When YS2 (space group C2/m) is calculated with DFT (r2SCAN), the rms displacement along one axis at 0 K (Y) is 0.040 Å and the rms displacement along one axis at 0 K (S) is 0.051 Å. When Na4Mn2O5 (space group Fddd) is calculated with r²SCAN+U, the rms displacement along one axis at 0 K (Na) is 0.060 Å, the rms displacement along one axis at 0 K (Mn) is 0.038 Å and the rms displacement along one axis at 0 K (O) is 0.056 Å. When Mn2ZrSnO6 (space group R3) is calculated with r²SCAN+U, the rms displacement along one axis at 0 K (Mn) is 0.044 Å, the rms displacement along one axis at 0 K (Zr) is 0.033 Å, the rms displacement along one axis at 0 K (Sn) is 0.030 Å and the rms displacement along one axis at 0 K (O) is 0.056 Å. When tetragonal In2MoO6 (space group P42/mnm) is calculated with DFT (r2SCAN), the rms displacement along one axis at 0 K (In) is 0.034 Å, the rms displacement along one axis at 0 K (Mo) is 0.032 Å and the rms displacement along one axis at 0 K (O) is 0.057 Å.